Calculated properties

crystal & system & functional & remark & electric quadrupole coupling constant C_Q of the O-17 nucleus [MHz] & EFG tensor asymmetry \\
\hline
underdense amorphous InGaZnO₄ of density 5.24 g/cm³ & O atom (of a hydroxyl; neighbours Ga at 1.93 Å (which has 4 O), In at 2.36 Å (6 O), Zn at 2.44 Å (5 O); H at 0.967 Å; 0.97 Å from the defect) at interstitial H (charge +1; as a hydroxyl; nearest metals Ga at 2.5 Å, Zn at 2.7 Å, In at 2.9 Å, Ga at 3.0 Å and In at 3.0 Å) & LAK on r2SCAN geometries & such values missed their lab check; a learned potential made the glass & -7.08 & 0.28 \\